r2SCAN+rVV10 run on Ca3SbP (Pnma) finished: rms vibrational amplitude of calcium along a single axis at T = 298 K = 0.129 Å, rms vibrational amplitude of antimony along a single axis at T = 298 K = 0.122 Å, rms vibrational amplitude of phosphorus along a single axis at T = 298 K = 0.098 Å